We ran DFT (LDA) on a 2D slab of MgBrAt [C2/m] (1 layer) (remark: doubtful) and found that its harmonic mean of the directional hole effective masses is 0.411 m0.